- sodalite-type Ca₄Al₆O₁₃, Ti replacing Al, sublattice concentration 1/12: LAK (remark: doubtful: it includes the strain energy of another functional's geometry) substitution energy 1.62 eV
- GaAlBN3 [P21], Zn substituting for B, 1 in 6: MACE-MPA-0 (machine-learned potential) substitution energy 2.55 eV
- monoclinic ScInTe₃ [#9], As replacing Te (next to 1 In and 2 Sc), sublattice concentration 1/18: rVV10 substitution energy 1.16 eV
- rhombohedral AgCl [#160], Se replacing Cl (site 2 of 4), sublattice concentration 1/16: r2SCAN substitution energy 1.61 eV
- A15 Cr₃Ir, Mo replacing Ir, sublattice concentration 1/8: r²SCAN+rVV10+SOC substitution energy 0.96 eV
- Pt2NiAl3 [P-4m2], Pd substituting for Pt, 1 in 8: PET-MAD-S 1.6 (machine-learned potential) substitution energy 0.99 eV
- hexagonal Co₃Si [#194], Al replacing Si, sublattice concentration 1/6: r2SCAN (remark: doubtful: the cells may be in different spin or electronic states, so their differences needn't come from the stated change) substitution energy -1.55 eV
- tetragonal LiCu₂TaSe₄ [#111], As replacing Se, sublattice concentration 1/16: PBEsol substitution energy 1.99 eV
- monoclinic Al₇N₂As₅ [#8], Si replacing Al (site 4 of 4), sublattice concentration 1/14: PET-OMat-S (machine-learned potential) substitution energy 0.77 eV
- cubic NiAg₇ [#225], Cu replacing Ag (next to 12 Ag), sublattice concentration 1/28: PBEsol substitution energy 0.22 eV
- Mn2FeMoO6 [R3], Cl substituting for O (site 1 of 2), 1 in 24: vdW-DF-cx (remark: doubtful: it includes the strain energy of another functional's geometry) substitution energy 3.10 eV
- cubic HfZrZn₄ [#216], Al replacing Zn, sublattice concentration 1/16: r2SCAN substitution energy -0.58 eV